DFT results

compound & symmetry & theory & result \\
\hline
SrCo(AsO$_{4}$)(OH) & No. 19 & r²SCAN+U shifted to the HSE06 gap & index of refraction along a at a wavelength of 589 nm 1.82; refractive index for 589 nm light polarised parallel to the b-axis 1.81; real part of the refractive index for E ∥ c at 589 nm 1.82 \\
La2Pd3CuGe4 & P-4m2 & r2SCAN & ρλ along the worst axis 23.9 ×10⁻¹⁶ Ω m² \\
CaAuScS$_{3}$ & No. 63 & r2SCAN & volume 22.3 Å³ per atom \\
LaRuPd$_{2}$Ga$_{4}$ & No. 166 & r2SCAN & number of 5d electrons per lanthanum atom in filled states 2.1; DOS-weighted average of E − E$_{F}$ over occupied La 5d states -1.99 eV; number of 4f electrons per lanthanum atom in filled states 0.1; DOS-weighted average of E − E$_{F}$ over occupied La 4f states -1.34 eV; number of 4d electrons per ruthenium atom in filled states 7.6; DOS-weighted average of E − E$_{F}$ over occupied Ru 4d states -2.37 eV \\
Y$_{2}$RhIrB$_{2}$N$_{2}$ & No. 115 & r2SCAN & average interband contribution to Im(ε) in the 800–2500 nm range 22 \\
Co2CrGa & P4/mmm & r2SCAN & L* (CIELAB colour) 79; CIELAB a* -2; CIE b* -2; chroma C* 3 \\
CrGeAsO & Pmc21 & r2SCAN & net magnetic moment μ 0.00 μ_B/atom \\
C2H20CuLi2N6O22P6 & P-1 & r²SCAN+U+rVV10 & shortest O–H distance 0.97 Å; shortest N–H distance 1.01 Å; shortest C–N distance 1.33 Å; shortest P–O distance 1.48 Å; shortest Li–O distance 1.87 Å; shortest Cu–O distance 1.93 Å \\
Ba$_{2}$CdZnAs$_{2}$F$_{2}$ & No. 115 & r2SCAN & conduction-band effective mass 0.25 m₀ \\
CsAcMo2O7 & P4/mmm & r²SCAN+U & electron effective mass in the ab plane 1.8 m₀; m$_{e}$*[001] 11 m₀ \\
Zr$_{4}$RhPt & No. 65 & r2SCAN & electronic density of states N(E$_{F}$) with SO coupling 0.62 per eV per atom; cohesive energy per atom with spin-orbit coupling (SOC) 6.13 eV/atom \\
BaWF$_{6}$ & No. 12 & r²SCAN+U & W atomic magnetic moment μ(W) 0.91 μ_B \\
Rb$_{2}$Al$_{2}$O(PO$_{4}$)$_{2}$ & No. 2 & r2SCAN & elastic stiffness constant C$_{45}$ -1.3 GPa; elastic stiffness constant C$_{46}$ -0.8 GPa; elastic stiffness constant C$_{56}$ -0.8 GPa \\
CaTi$_{2}$O$_{5}$ & No. 5 & r2SCAN & volume 11.9 Å³ per atom \\
tetragonal dysprosium platinum germanide DyPt2Ge2 & #139 & r2SCAN & average Bader volume of Dy 16.9 Å^3; average Bader volume of Pt 21.6 Å^3; average Bader volume of Ge 15.9 Å^3 \\
Ca$_{2}$GaSnN & No. 11 & r2SCAN & λ at the reflectance dip 670 nm; R$_{min}$ at the reflectivity dip 37 % \\
Cs$_{4}$(O$_{2}$)F$_{3}$ & No. 15 & HSE06 & theoretical electronic band gap 2.62 eV \\
C16H14N2O4Pb & C2/c & HSE06 & theoretical smallest direct band-gap energy E$_{g}$,dir 3.30 eV; theoretical band gap including spin-orbit coupling 3.21 eV; theoretical SOC-corrected minimum direct gap 3.26 eV \\
Hf$_{2}$PtAu$_{3}$ & No. 99 & r2SCAN & elastic stiffness constant C$_{11}$ 230 GPa; elastic stiffness constant C$_{12}$ 174 GPa; elastic stiffness constant C$_{13}$ 128 GPa; elastic stiffness constant C$_{33}$ 339 GPa; elastic stiffness constant C$_{44}$ 75.8 GPa; elastic stiffness constant C$_{66}$ 121 GPa \\
monoclinic thallium rhodium uranium selenide Tl2Rh2USe6 & #12 & r²SCAN+rVV10 & number of 6s electrons per thallium atom in filled states 1.8; DOS-weighted average of E − E$_{F}$ over occupied Tl 6s states -5.81 eV; number of 6p electrons per thallium atom in filled states 1.0; number of 4d electrons per rhodium atom in filled states 8.0; DOS-weighted average of E − E$_{F}$ over occupied Rh 4d states -3.20 eV; number of 6d electrons per uranium atom in filled states 2.5 \\
Ir$_{5}$InGa$_{4}$ & No. 123 & r2SCAN & bulk modulus 230 GPa \\
KAc2NbO6 & C2/m & r2SCAN & mean atoms-in-molecules (AIM) charge on K 0.85 e; mean atoms-in-molecules (AIM) charge on Ac 2.28 e; mean atoms-in-molecules (AIM) charge on Nb 2.71 e; mean atoms-in-molecules (AIM) charge on O -1.35 e \\
K$_{2}$MgZn$_{3}$F$_{12}$ & No. 166 & r2SCAN & net magnetic moment μ 0.11 μ_B/atom \\
Mg$_{3}$AuZn$_{8}$ & No. 160 & r2SCAN & bulk modulus 85 GPa \\